| Compound | Symmetry | Theory | Remark | Result |
|---|---|---|---|---|
| trigonal cadmium zinc oxide CdZn5O6 | P3m1 | vdW-DF-C09 | - | formation energy -1.5 eV per atom |
| TaSiC2 | P3m1 | DFT-PBEsol | - | density of states within about 0.2 eV of the Fermi level 0.216 states/eV per atom; shear modulus (Hill average) 87.00 GPa; Young's modulus (Hill average) 229.8 GPa; elastic constant C11 380.2 GPa; elastic constant C12 116.8 GPa; elastic constant C13 130.1 GPa |
| cubic intermetallic MgGdCo4 | F-43m | PET-OMat-S (machine-learned potential) | not the ground state | volume 14 Å³ per atom |
| ilmenite SnMgO3 | - | GW (G₀W₀@PBEsol) | - | computed smallest direct gap 5.071 eV |